DFT-r2SCAN run on tetragonal Ca2PdZn3Ge4 (P-4m2) finished: electrons per atom (filled shells, Pd 4d) = 9.4, band centre from the Fermi level (filled shells, Pd 4d) = -3.28 eV, electrons per atom (filled shells, Zn 3d) = 9.9, band centre from the Fermi level (filled shells, Zn 3d) = -7.77 eV, electrons per atom (filled shells, Ge 4s) = 1.7, band centre from the Fermi level (filled shells, Ge 4s) = -8.63 eV
r²SCAN+U run on monoclinic Fe(SeO3)2 (P21/c) finished: bulk modulus = 28 GPa
DFT-r2SCAN run on tetragonal CaMg2BiN (P4/mmm) finished: volume = 19 Å³ per atom
r²SCAN+rVV10 run on triclinic C6H10MnN8O (P-1) finished: bulk over shear modulus = 2.06, longitudinal sound speed = 4.23 km/s, transverse sound speed = 2.29 km/s, mean sound speed = 2.56 km/s, Debye temperature = 358 K, minimum lattice thermal conductivity = 1.1 W/(m K)
DFT-r2SCAN run on tetragonal Pt7InSb2 (I4/mmm) finished: electrons per atom (filled shells, Pt 5d) = 9.1, band centre from the Fermi level (filled shells, Pt 5d) = -3.29 eV, electrons per atom (filled shells, In 5s) = 1.1, band centre from the Fermi level (filled shells, In 5s) = -6.78 eV, electrons per atom (filled shells, In 5p) = 2.1, band centre from the Fermi level (filled shells, In 5p) = -4.69 eV
r²SCAN+rVV10 run on LuPo (Fm-3m) finished: colour CIELAB (L*) = 70, colour CIELAB (a*) = 6, colour CIELAB (b*) = 39, colour CIELAB (C*) = 40
r²SCAN+rVV10 run on C30H28Cu2N6O12 (P-1) finished: largest spin moment within a sphere = 0.64 μB
DFT-r2SCAN run on monoclinic Zr4Ti2Sn3C3 (C2/c) finished: electrons per atom (filled shells, Sn 5p) = 2.8, band centre from the Fermi level (filled shells, Sn 5p) = -3.19 eV, electrons per atom (filled shells, C 2p) = 3.3, band centre from the Fermi level (filled shells, C 2p) = -3.56 eV
DFT-r2SCAN run on tetragonal TiBe12 (I4/mmm) finished: permittivity at 633 nm (ε1) = -0.77, permittivity at 633 nm (ε2) = 18
r²SCAN+rVV10 run on orthorhombic SO3 (Ama2) finished: distance to the next valence band = 0.07 eV
DFT-r2SCAN run on orthorhombic FeCoNi2 (Cmmm) finished: colour CIELAB (L*) = 83, colour CIELAB (a*) = 2, colour CIELAB (b*) = 2, colour CIELAB (C*) = 2
r²SCAN+rVV10 run on tetragonal ZnIn2Po4 (I-4) finished: states at Fermi level with spin-orbit coupling = 0.004 per eV per atom
DFT-r2SCAN run on hexagonal ScMgZn4 (P6/mmm) finished: reflectance (450 nm) = 53 %, reflectance (550 nm) = 49 %, reflectance (633 nm) = 55 %, reflectance (650 nm) = 54 %
DFT-r2SCAN run on monoclinic ordered TaIrSn0.5Si0.5 (Pm) finished: mean electron mass = 0.31 electron masses
r²SCAN+rVV10 run on monoclinic C3H7N3O4S (P21/c) finished: mean Bader charge (C) = 0.84 e, mean Bader charge (H) = 0.26 e, mean Bader charge (O) = -1.25 e, mean Bader charge (N) = -1.10 e, mean Bader charge (S) = 3.93 e
r²SCAN shifted to the HSE06 gap run on C5A3 (Ca5Al6O14) finished: refractive index at long wavelengths = 1.67, electronic permittivity = 2.80, refractive index at 589 nm = 1.69, birefringence at long wavelengths = 0.002, birefringence at 589 nm = 0.003, Abbe number = 56